First-principles data

According to harmonic transition-state theory on optB88-vdW//rev-vdW-DF2, cyclo[CH2CH2CH2CH2CH2]* → cyclo[CH2CH2CH2CH2CH]* + H* on Rh(100) (remark: the same calculation in rev-vdW-DF2 missed its lab check on barriers) has a 200 °C forward rate constant, log10(k/s⁻¹) of 7.9, a 300 °C forward rate constant, log10(k/s⁻¹) of 8.8, a 400 °C forward rate constant, log10(k/s⁻¹) of 9.4, a log10(k_rev/s⁻¹) at 300 °C, per site at unit coverages of 7.5 and a log10 of the reactive uptake coefficient per gas-surface collision at T = 300 °C of -0.8.

According to harmonic transition-state theory on RPBE//rev-vdW-DF2, the decomposition of surface-bound RuOF4 to surface-bound RuOF3 and F on Ru(0001) with 11.8 coadsorbed H atoms per nm² (A = 1.02 nm²) (remark: may be too fast, as any rise to the separated fragments isn't counted) has a 200 °C forward rate constant, log10(k/s⁻¹) of 13.0, a 300 °C forward rate constant, log10(k/s⁻¹) of 13.1, a 400 °C forward rate constant, log10(k/s⁻¹) of 13.1 and a log10 of the reactive sticking coefficient at 300 °C, neglecting site blocking by the layer of 0.0.

According to harmonic transition-state theory on optB88-vdW//rev-vdW-DF2, the reaction Mo((CH3)3CN)2Cl2* → Mo((CH3)3CN)Cl2* + (CH3)3CN* on Mo(110) precovered with 6.8 Cl per nm² (A = 1.75 nm²) (remark: the same calculation in rev-vdW-DF2 missed its lab check on clean surfaces' barriers; a ligand has nearly left the adsorbed molecule; may be too fast, as any rise to the separated fragments isn't counted) has a 200 °C forward rate constant, log10(k/s⁻¹) of 4.6, a 300 °C forward rate constant, log10(k/s⁻¹) of 6.0 and a 400 °C forward rate constant, log10(k/s⁻¹) of 6.9.

At the harmonic transition-state theory on rev-vdW-DF2 level, CHCHCCCHCHC* dissociation into CCHCHCC* and C2H2* on Ir(100) (remark: this method missed its lab check on barriers) shows a 200 °C forward rate constant, log10(k/s⁻¹) of -0.7, a 300 °C forward rate constant, log10(k/s⁻¹) of 1.7, a 400 °C forward rate constant, log10(k/s⁻¹) of 3.4 and a log10(k_rev/s⁻¹) at 300 °C, per site at unit coverages of 0.5.

According to harmonic transition-state theory on optB88-vdW//rev-vdW-DF2, the Langmuir–Hinshelwood step MoI4* + H* → MoI3* + HI* on the Si-terminated (10-11) plane of hexagonal-phase MoSi2 (remark: the same calculation in rev-vdW-DF2 missed its lab check on barriers; the surface itself rearranges; the path's real top is probably higher; only an estimate, as no saddle converged; further bonds break past the saddle) has a log₁₀(k1/s⁻¹), forward step, per site with θ = 1 for each adsorbed reactant, T = 200 °C of 2.7, a log₁₀(k1/s⁻¹), forward step, per site with θ = 1 for each adsorbed reactant, T = 300 °C of 4.7, a log₁₀(k1/s⁻¹), forward step, per site with θ = 1 for each adsorbed reactant, T = 400 °C of 6.1 and a log10(k_rev/s⁻¹) at 300 °C, per site at unit coverages of 11.8.

At the harmonic transition-state theory on RPBE//rev-vdW-DF2 level, the reaction Ru(C6H6)* → Ru(cyclo[CCHCHCHCHCH])* + H* on Ru/Si-terminated CsCl-type RuSi(110) precovered with 14.4 Si per nm² (A = 0.97 nm²) (remark: the surface itself rearranges; the barrier may be too low, as DFT didn't follow the whole path) shows a 200 °C forward rate constant, log10(k/s⁻¹) of -6.6, a 300 °C forward rate constant, log10(k/s⁻¹) of -3.1, a 400 °C forward rate constant, log10(k/s⁻¹) of -0.6 and a log10(k_rev/s⁻¹) at 300 °C, per site at unit coverages of 1.4.